Simulation summary

formula; space group; functional; electron effective mass [m₀]
Li4MgP2; Pmm2; r²SCAN; 0.45
Mn3SnTe4; R-3m; r2SCAN+rVV10; 1.02
LiZn4P3; Cm; r²SCAN; 0.25
AlSiS; R-3m; r²SCAN; 0.58
ordered Mg0.5Hg0.5Se; P-4m2; r2SCAN+rVV10; 0.13
Ca2Mn4As3P; C2/m; r2SCAN+rVV10; 1.27
Ag2PdI4; Cmce; r2SCAN+rVV10; 1.44
AuBr; P42/ncm; r²SCAN; 0.73
BiRhS; P213; r2SCAN+D4; 0.94
γ-phosphorus(V) nitride; -; r²SCAN; 1.02
manganous bromide; P-3m1; r2SCAN+U; 1.66
AgHgGaSe3; C2; r2SCAN+rVV10; 0.17
TlAlSe2; I4/mcm; r²SCAN; 0.29
Rb4PdBr2; I-42d; r2SCAN+rVV10; 1.07
tetragonal barium carbodiimide; -; r²SCAN; 0.69
indium antimonate; Cmmm; r²SCAN; 0.23